{"formula": "Si3N4", "sg": "No. 176", "case": "optimized under 20 GPa with P63 as input", "xc": "GFN1-xTB (tight binding)", "relative enthalpy ΔH vs. the I-43d polymorph [meV atom⁻¹]": -2.22}